Computed values

Q: What does r²SCAN give for trigonal O₆PdTeTl (#163)?
A: The energy of formation is -0.8 eV per atom.